Calculated properties

Q: What does r2SCAN+rVV10 give for As<sub>2</sub>FSr<sub>3</sub> (#15)?
A: The theoretical band gap E<sub>g</sub> is 1.14 eV.

Q: What does DFT-HSE06 give for Cl<sub>5</sub>P<sub>4</sub>S<sub>6</sub>Ta (#2)?
A: The theoretical band gap E<sub>g</sub> is 2.98 eV.